* SnPSe2 (P2_1/m, No. 11): PBEsol avg. NN distance at the P site (8 neighbors) 2.918 Å